According to GGA-PBEsol, a (11-20)-oriented surface of FeCu in R-3m (t_film = 4.9 Å) has a density of states within about 0.2 eV of the Fermi level of 0.899 states/eV per atom, a spin polarisation near the Fermi level of -56.31 % and a largest spin moment on one atom of 2.748 μB.
At the rev-vdW-DF2 level, a two-dimensional (2D) nanosheet of NbSeTe in P6₃mc (N = 3 layers) shows a density of states within about 0.2 eV of the Fermi level of 1.031 states/eV per atom.
At the GGA-PBE level, a (11-20)-oriented surface of ZrHf₃ in P-6m2 (t_film = 8.0 Å) (remark: doubtful) shows a density of states within about 0.2 eV of the Fermi level of 0.863 states/eV per atom.
At the r²SCAN level, a (010)-oriented surface of α-titanium(II) oxide in C2/m (t_film = 8.2 Å) shows a density of states within about 0.2 eV of the Fermi level of 0.353 states/eV per atom.
At the PBE+D3(BJ) level, a two-dimensional (2D) nanosheet of WNbTe₄ in Cm (1-layer-thick film) shows a density of states within about 0.2 eV of the Fermi level of 0.658 states/eV per atom.
According to revPBE, NiAs-type chromium(II) telluride has a density of states within about 0.2 eV of the Fermi level of 0.609 states/eV per atom, a spin polarisation near the Fermi level of 36.93 % and a largest spin moment on one atom of 3.722 μB. Experimentally, it has an ordered moment of 2.45 μB (NiAs type, for Cr).
According to SCAN, AlBaSi in P-6m2 has a density of states within about 0.2 eV of the Fermi level of 0.474 states/eV per atom and a mean Fermi velocity of 4.892 10⁵ m/s.
According to MS2, a two-dimensional (2D) nanosheet of W₂NbS₅Se in Cm (N = 2 layers) has a density of states within about 0.2 eV of the Fermi level of 0.393 states/eV per atom.
According to GGA-PBE, a (100)-oriented surface of WHf₃O₈ in Cmmm (t_film = 6.8 Å) has a density of states within about 0.2 eV of the Fermi level of 0.382 states/eV per atom.
According to GGA-PBEsol, a film with its surfaces parallel to the (110) planes of AlCuNi (~12 Å thick, outermost Al replaced by Ga) has a density of states within about 0.2 eV of the Fermi level of 0.474 states/eV per atom.
At the GGA-PBE level, a (10-10)-oriented surface of MnCrTe₂ in P-3m1 (t_film = 7.1 Å) shows a density of states within about 0.2 eV of the Fermi level of 0.593 states/eV per atom, a spin polarisation near the Fermi level of 1.79 % and a largest spin moment on one atom of 4.031 μB.
According to DFT-LDA, a (100)-oriented surface of Al₄Ag in C2/m (t_film = 12.3 Å) has a density of states within about 0.2 eV of the Fermi level of 0.427 states/eV per atom.